r²SCAN+rVV10 with HSE06 band edges gives the tantalum vacancy in Rb$_2$CuTaSe$_4$ (Fddd) (remark: further charges may be stable) a transition level above valence band (+1/0) of 1.04 eV, a transition level below conduction band (+1/0) of 1.87 eV, a transition level above valence band (0/-1) of 1.61 eV, a transition level below conduction band (0/-1) of 1.29 eV, a transition level above valence band (-1/-2) of 2.67 eV and a transition level below conduction band (-1/-2) of 0.23 eV.

r²SCAN with HSE06 band edges gives fluorine at the oxygen position in Zn$_3$O(SO$_4$)$_2$ (P2$_1$/m) (at (0.13, 0.25, 0.01) on a 2e lattice site) a transition level above valence band (+1/-1) of 4.23 eV and a transition level below conduction band (+1/-1) of 1.39 eV.

r²SCAN with HSE06 band edges predicts that interstitial fluorine in PdF$_4$ (Fdd2) has a transition level above valence band (+1/0) of 1.01 eV, a transition level below conduction band (+1/0) of 1.97 eV, a transition level above valence band (0/-1) of 2.36 eV and a transition level below conduction band (0/-1) of 0.62 eV.

HSE06 gives the cadmium vacancy in Cu$_2$CdSnTe$_2$S$_2$ (Fmm2) a transition level above valence band (0/-1) of 0.03 eV, a transition level below conduction band (0/-1) of 0.53 eV, a transition level above valence band (-1/-2) of 0.12 eV and a transition level below conduction band (-1/-2) of 0.44 eV.

HSE06 gives the aluminum vacancy in monoclinic GaAlO$_3$ (C2/m) (remark: further charges may be stable) a transition level above valence band (-2/-3) of 2.16 eV and a transition level below conduction band (-2/-3) of 3.03 eV.

HSE06 gives Te on Sb's site next to a vacancy of Ga in zinc-blende GaSb (F-43m) a transition level above valence band (0/-1) of 0.05 eV, a transition level below conduction band (0/-1) of 0.70 eV, a transition level above valence band (-1/-2) of 0.25 eV and a transition level below conduction band (-1/-2) of 0.50 eV.

DD-RSH-CAM predicts that a zinc-on-tellurium antisite defect in ordered Mg$_{0.5}$Zn$_{0.5}$Te (I$\bar{4}$2d) has a transition level above valence band (-1/-2) of 2.87 eV and a transition level below conduction band (-1/-2) of 0.49 eV.

r²SCAN+rVV10 with HSE06 band edges predicts that a lithium-on-indium antisite defect in K$_2$LiInAs$_2$ (Cmce) (remark: further charges may be stable) has a transition level above valence band (-1/-2) of 0.53 eV and a transition level below conduction band (-1/-2) of 0.88 eV.

DD-RSH-CAM predicts that nitrogen at the selenium position in Cu$_2$MgSiSe$_2$S$_2$ (Fmm2) (remark: further charges may be stable) has a transition level above valence band (0/-1) of 1.20 eV and a transition level below conduction band (0/-1) of 1.80 eV.

r²SCAN with HSE06 band edges predicts that the strontium vacancy in Sr$_2$Zn$_2$O$_2$SeS (P3m1) (on the 1b lattice site, (x, y, z) = (1/3, 2/3, 0.49)) has a transition level above valence band (-1/-2) of 1.07 eV and a transition level below conduction band (-1/-2) of 2.03 eV.

HSE06 gives beryllium at the boron position in BaAl(BO$_3$)F$_2$ (P$\bar{6}$2c) a transition level above valence band (0/-1) of 1.43 eV and a transition level below conduction band (0/-1) of 6.87 eV.

HSE06 gives holmium at the barium position in BaZrN$_2$ (P4/nmm) (remark: 4f levels left out) a transition level above valence band (+1/0) of 2.07 eV and a transition level below conduction band (+1/0) of 0.00 eV.

HSE06 gives interstitial sulfur in chalcopyrite CuAlS$_2$ (I$\bar{4}$2d) (remark: further charges may be stable) a transition level above valence band (0/-2) of 2.20 eV and a transition level below conduction band (0/-2) of 0.95 eV.

r²SCAN with HSE06 band edges gives the hydrogen interstitial in ordered AgIn$_{0.5}$Al$_{0.5}$O$_2$ (P$\bar{3}$m1) a transition level above valence band (+1/0) of 1.99 eV and a transition level below conduction band (+1/0) of 0.06 eV.

r2SCAN gives the magnesium-copper pair (Mg$_{Ga}$–Cu$_{Ga}$) in cubic GaAs a transition level above valence band (-1/-2) of 0.31 eV and a transition level above valence band (-2/-3) of 0.81 eV.

DD-RSH-CAM predicts that interstitial phosphorus in NaZnP (P4/nmm) has a transition level above valence band (+1/-1) of 0.96 eV and a transition level below conduction band (+1/-1) of 1.19 eV.

r²SCAN+rVV10 with HSE06 band edges predicts that iron at the magnesium position in ordered Mg$_{0.75}$Zn$_{0.25}$Se (P$\bar{4}$3m) has a transition level above valence band (+1/0) of 1.24 eV, a transition level below conduction band (+1/0) of 2.01 eV, a transition level above valence band (0/-1) of 3.20 eV and a transition level below conduction band (0/-1) of 0.05 eV.

DD-RSH-CAM gives the arsenic vacancy in MgGa$_2$SiAs$_4$ (I$\bar{4}$2m) (remark: further charges may be stable) a transition level above valence band (-1/-2) of 1.69 eV and a transition level below conduction band (-1/-2) of 0.02 eV.

HSE06 predicts that the hydrogen interstitial in Mg$_2$SiO$_4$ (P$\bar{3}$m1) has a transition level above valence band (+1/-1) of 4.79 eV and a transition level below conduction band (+1/-1) of 1.88 eV.

DD-RSH-CAM gives lanthanum at the barium position in Ba$_3$SrSb$_2$O$_9$ (P$\bar{1}$) (2i Wyckoff site with reduced coordinates (0.01, 1.0, 0.25)) a transition level above valence band (+1/-1) of 5.37 eV and a transition level below conduction band (+1/-1) of 1.47 eV.

r²SCAN with HSE06 band edges predicts that Li on Zn's site in Y2ZnS4 (Pnma) (remark: further charges may be stable) has a transition level above valence band (0/-1) of 0.44 eV and a transition level below conduction band (0/-1) of 2.95 eV.

r²SCAN with HSE06 band edges predicts that the hydrogen interstitial in ordered Zr$_{0.5}$Ti$_{0.5}$O$_2$ (P2/c) has a transition level above valence band (+1/-1) of 4.01 eV and a transition level below conduction band (+1/-1) of 0.74 eV.

r²SCAN with HSE06 band edges predicts that the cadmium vacancy in CdGeN$_2$ (Pna2$_1$) has a transition level above valence band (-1/-2) of 1.36 eV and a transition level below conduction band (-1/-2) of 0.90 eV.

r²SCAN with HSE06 band edges predicts that aluminum at the germanium position in yavapaiite-type BaGe(PO$_4$)$_2$ (remark: further charges may be stable) has a transition level above valence band (0/-1) of 1.64 eV and a transition level below conduction band (0/-1) of 4.90 eV.